{"formula": "IrTeI", "sg": "F-43m, #216", "xc": "r2SCAN+D4", "V/N [A^3/atom]": 29.6}
{"formula": "ZrCs4Se4", "sg": "P-42_1c, #114", "xc": "DFT (PBE)", "calculated density [g/cc]": 3.83, "cohesive energy per atom [eV atom⁻¹]": 3.49}